Calculated properties

Compound	System	Theory	Remark	Result
amorphous In-Zn oxide (In:Zn = 1:3)	O atom (bonded to 1 In and 4 Zn; 2.66 Å from the defect) at an O vacancy holding one H (charge -1; as H on metal; the missing O was bonded to 1 In and 3 Zn; nearest metals Zn at 1.9 Å, Zn at 2.1 Å, Zn at 2.1 Å, In at 2.2 Å and Zn at 3.1 Å)	HSE06 on r²SCAN geometries	such values missed their lab check; a learned potential made the glass; it may ionize in a larger cell; metals trap two of the electrons, and in HSE06 such forms are almost never as stable as charge +1	quadrupole coupling C_Q of ¹⁷O 1.47 MHz
amorphous indium zinc oxide with an atomic In:Zn ratio of 1:5	O atom (bonded to 1 In and 3 Zn at 1.93 to 2.23 Å), pristine structure from quench run 5	LAK on r²SCAN geometries	such values missed their lab check; a learned potential made the glass	quadrupole coupling C_Q of ¹⁷O 1.72 MHz
amorphous indium gallium oxide with an atomic In:Ga ratio of 2:1	O atom (bonded to 1 In and 2 Ga; 2.74 Å from the defect) at interstitial H (charge -1; as H on metal; nearest metals Ga at 1.8 Å, In at 1.9 Å, Ga at 2.5 Å, Ga at 2.9 Å and Ga at 3.1 Å)	r2SCAN	such values missed their lab check; a learned potential made the glass; usually not the lowest form at this charge	quadrupole coupling C_Q of ¹⁷O -5.14 MHz; field-gradient asymmetry η 0.86
amorphous InGaZnO_x (In/Ga/Zn molar ratio 1/3/2)	O atom (bonded to 2 In and 2 Zn; 2.92 Å from the defect) at an O vacancy (charge +2; the missing O was bonded to 1 In, 2 Ga and 1 Zn; nearest metals In at 2.0 Å, Ga at 2.3 Å, Zn at 2.4 Å, Ga at 2.4 Å and In at 2.7 Å)	r2SCAN	such values missed their lab check; a learned potential made the glass; includes a lasting rearrangement of the glass	quadrupole coupling C_Q of ¹⁷O -1.80 MHz; field-gradient asymmetry η 0.17
amorphous InGaZnO_x (In/Ga/Zn molar ratio 2/1/3)	O atom (bonded to 3 In and 1 Ga at 1.87 to 2.23 Å), pristine structure from quench run 3	LAK on r²SCAN geometries	such values missed their lab check; a learned potential made the glass	quadrupole coupling C_Q of ¹⁷O 3.39 MHz
amorphous indium gallium oxide with an atomic In:Ga ratio of 1:5	O atom (neighbours Ga at 1.88 Å (which has 4 O), Ga at 1.93 Å (5 O), Ga at 1.95 Å (5 O); 2.73 Å from the defect) at an O vacancy holding two H (charge 0; as two H on metals; the missing O was bonded to 1 In and 2 Ga; nearest metals Ga at 1.6 Å, Ga at 2.1 Å, In at 2.4 Å, Ga at 3.2 Å and Ga at 3.6 Å)	r2SCAN	such values missed their lab check; a learned potential made the glass	quadrupole coupling C_Q of ¹⁷O 4.51 MHz; field-gradient asymmetry η 0.12
amorphous indium gallium oxide with an atomic In:Ga ratio of 1:1	O atom (bonded to 3 Ga; 3.69 Å from the defect) at interstitial H (charge -1; as H on metal; nearest metals Ga at 1.7 Å, Ga at 2.0 Å, In at 3.1 Å, In at 3.1 Å and In at 3.3 Å)	HSE06 on r²SCAN geometries	such values missed their lab check; a learned potential made the glass; usually not the lowest form at this charge	quadrupole coupling C_Q of ¹⁷O 5.21 MHz
amorphous In-Ga-Zn oxide (In:Ga:Zn = 1:1:4)	O atom (bonded to 4 Zn; 3.44 Å from the defect) at an O vacancy (charge +2; the missing O was bonded to 1 Ga and 3 Zn; nearest metals Ga at 1.8 Å, Zn at 2.0 Å, Zn at 2.3 Å, Zn at 2.5 Å and Ga at 2.9 Å)	LAK on r²SCAN geometries	such values missed their lab check; a learned potential made the glass	quadrupole coupling C_Q of ¹⁷O -2.16 MHz